Simulation summary

rev-vdW-DF2//r2SCAN+rVV10 run on α-cristobalite SiO2(101) with 4.9 single silanols per nm², reaction O-Zr(NMe2)3* + H2O + H2O → O-Zr(NMe2)2(OH)* + HNMe2 + H2O (co-reactant's ligand exchange; following O-H* + Zr(NMe2)4 → O-Zr(NMe2)3* + HNMe2; the grafted Zr is bonded to one O and one OH of the surface), 1.63 nm² cell (remark: not checked against measurements) finished: E_coads of both molecules before reaction, negative = bound = -1.12 eV, reaction energy from separated reactants to separated products = -0.56 eV, energy of the adsorbed products relative to the separated reactants, before desorption = -1.49 eV, energy change on desorption of both gaseous reaction products = 0.93 eV
r2SCAN+rVV10 run on β-Si3N4(0001) terminated with 6.0 NH2 and 6.0 NH groups per nm², reaction N-Hf(NMe2)3* + NH3 + NH3 → N-Hf(NH2)(NMe2)2* + HNMe2 + NH3 (co-reactant's ligand exchange; following N-H* + Hf(NMe2)4 → N-Hf(NMe2)3* + HNMe2; the grafted Hf is bonded to one NH and one NH2 of the surface), 1.50 nm² cell (remark: not checked against measurements) finished: E_coads of both molecules before reaction, negative = bound = -1.12 eV, reaction energy from separated reactants to separated products = 0.18 eV, energy of reaction from isolated reactants to isolated products, at the best site identified = -0.05 eV, energy of the adsorbed products relative to the separated reactants, before desorption = -0.54 eV, energy change on desorption of both gaseous reaction products = 0.71 eV
HSE06-D3(BJ)//r2SCAN+rVV10 run on Si(100) 2×1 with both atoms of every dimer bearing one H, etch step (*Si)2Si(OH)2 + H2O(g) + H2O(g) → (*Si)Si(OH)3 + *SiH + H2O(g) (H2O breaking the Si-Si back bond, with a second H2O as the proton's relay; once the site has reacted with 1 H2O), 1.18 nm² cell (remark: not checked against measurements) finished: total adsorption energy of both molecules before reaction, negative if bound = -1.01 eV, reaction energy from the separated reactants to the separated products = -0.73 eV, ΔE from separated reactants to adsorbed products, prior to desorption = -0.96 eV, reaction energy of the product desorption step = 0.23 eV
HSE06-D3(BJ)//r2SCAN+rVV10 with a CCSD(T) cluster correction run on Ge(110) surface with each topmost Ge atom bonded to one H atom, etch step (*Ge)(*GeH)2GeH + H2O(g) + H2O(g) → (*Ge)(*GeH)2Ge(OH) + H2(g) + H2O(g) (H2O replacing H, with a second H2O as the proton's relay), 1.36 nm² cell (remark: not checked against measurements) finished: total adsorption energy of the two co-adsorbed reactants (negative for exothermic adsorption) = -0.44 eV, reaction energy from separated reactants to separated products = 0.05 eV, reaction energy before product desorption (relative to isolated reactants) = -0.33 eV, energy change on desorption of both gaseous product molecules = 0.38 eV
r2SCAN+rVV10 run on H-terminated Si0.5Ge0.5(100)-(2×1) with one H per dimer atom, etch step (*Si)SiF3 + HF(g) + H2O(g) → *SiH + H2O(g) + SiF4(g) (HF breaking the last Si-Si back bond, with H2O as the proton's relay; once the site has reacted with 2 HF), at the Si that starts bonded to F at 1.58, F at 1.59, F at 1.59 and Si at 2.33 Å, whose 2.33 Å bond breaks, 1.22 nm² cell (remark: not checked against measurements; one random arrangement of the alloy) finished: total adsorption energy of the two co-adsorbed reactants (negative for exothermic adsorption) = -0.79 eV